Calculated properties

crystal	symmetry	functional	remark	result
AlYBa2S5	#36	r2SCAN+rVV10	-	gap slope with pressure -68.9 meV/GPa; calculated gap slope with log volume 3.19 eV; calculated least direct gap slope with log volume 1.62 eV; hydrostatic bulk modulus 46.3 GPa
Cs3Sb2(NO3)3F6	C2/c	r²SCAN	-	gap slope with pressure -175 meV/GPa; calculated gap slope with log volume 2.66 eV; calculated least direct gap slope with log volume 2.77 eV; hydrostatic bulk modulus 15.2 GPa
omeiite (OsAs2)	-	r²SCAN	-	gap slope with pressure 5.0 meV/GPa; calculated gap slope with log volume -0.89 eV; calculated least direct gap slope with log volume -1.41 eV; hydrostatic bulk modulus 178 GPa
PdBa6Se5	#12	r2SCAN+rVV10	-	gap slope with pressure -48.8 meV/GPa; calculated gap slope with log volume 1.90 eV; calculated least direct gap slope with log volume 1.75 eV; hydrostatic bulk modulus 38.9 GPa
PtSnO4	I41md	r²SCAN	-	gap slope with pressure 23.7 meV/GPa; calculated gap slope with log volume -5.42 eV; calculated least direct gap slope with log volume -5.47 eV; hydrostatic bulk modulus 229 GPa
CaCr3O(PO4)3	P21/m	r2SCAN+U	-	gap slope with pressure -11.4 meV/GPa; calculated gap slope with log volume 1.23 eV; calculated least direct gap slope with log volume 1.28 eV; log moment slope with log volume 0.09; hydrostatic bulk modulus 107 GPa
MgP2	#14	r²SCAN	-	gap slope with pressure 15.4 meV/GPa; calculated gap slope with log volume -0.83 eV; hydrostatic bulk modulus 54.2 GPa
TaInSr2O6	#225	r²SCAN	-	gap slope with pressure 20.0 meV/GPa; calculated gap slope with log volume -3.33 eV; calculated least direct gap slope with log volume -3.33 eV; hydrostatic bulk modulus 166 GPa
CaRb2P2O6	#166	r²SCAN	-	gap slope with pressure 50.4 meV/GPa; calculated gap slope with log volume -3.55 eV; calculated least direct gap slope with log volume -4.35 eV; hydrostatic bulk modulus 70.5 GPa
CaAl2GeO6	C2/c	r²SCAN	-	gap slope with pressure 37.0 meV/GPa; calculated gap slope with log volume -4.29 eV; calculated least direct gap slope with log volume -4.27 eV; hydrostatic bulk modulus 116 GPa
Y11Gd5O24	#1	r²SCAN	-	gap slope with pressure 16.3 meV/GPa; calculated gap slope with log volume -2.39 eV; calculated least direct gap slope with log volume -2.71 eV; log moment slope with log volume 0.02; hydrostatic bulk modulus 146 GPa
Ca6MnO8	Fm-3m	r2SCAN+U	-	gap slope with pressure 18.0 meV/GPa; calculated gap slope with log volume -2.08 eV; calculated least direct gap slope with log volume -2.08 eV; log moment slope with log volume 0.39; hydrostatic bulk modulus 116 GPa
C11H12CoN2O4	P-1	r2SCAN+rVV10	-	gap slope with pressure -16.8 meV/GPa; calculated gap slope with log volume 0.24 eV; calculated least direct gap slope with log volume 0.17 eV; log moment slope with log volume 0.01; hydrostatic bulk modulus 14.4 GPa
double perovskite NbInCa2O6	-	r²SCAN	-	gap slope with pressure 25.0 meV/GPa; calculated gap slope with log volume -4.05 eV; calculated least direct gap slope with log volume -4.08 eV; hydrostatic bulk modulus 162 GPa
TlK2As	#11	r2SCAN+rVV10	-	gap slope with pressure 62.2 meV/GPa; calculated gap slope with log volume -1.07 eV; calculated least direct gap slope with log volume -0.78 eV; hydrostatic bulk modulus 17.3 GPa
Nd2Ru2O7	Fd-3m	r²SCAN	4f levels left out; 4f moments left out	gap slope with pressure -2.8 meV/GPa; calculated gap slope with log volume 0.56 eV; calculated least direct gap slope with log volume 0.10 eV; log moment slope with log volume 0.49; hydrostatic bulk modulus 201 GPa